[GGA-PBEsol] GaSrP (space group #62): calculated band-gap energy = 0.00 eV
[r²SCAN] ZnCd₂SSe₂ (space group #156): volume per atom = 25.6 A^3/atom
[LDA] Cs2MoOCl5 (space group I4mm), (100) surface, 3.6 Å film: magnetic moment per atom = 0.11 μ_B/atom
[HSE] AlCr₄V (space group #216), neutral Vac_V center, calculated in a cell of 24 atoms: electronic DOS in a window of about ±0.4 eV centered on the Fermi energy = 0.523 states/eV per atom
[HSE] Ga₃ZnCo₄(112̄0) surface (space group #166), d_slab = 6.0 Å (remark: doubtful: it includes the strain energy of another functional's geometry): E_surf = 0.50 J m⁻²
[r²SCAN] RuMoTaTi (space group #216): electronic DOS in a window of about ±0.4 eV centered on the Fermi energy = 0.657 states/eV per atom
[PET-OMAD-S (machine-learned potential)] Ti2W4CN5 (space group P3m1), neutral W vacancy (site 3 of 4), 48-atom cell, from the pure elements: defect formation enthalpy ΔHf = -0.32 eV
[rVV10] TaSnTiS₆ (space group #8): volume per atom = 21.5 A^3/atom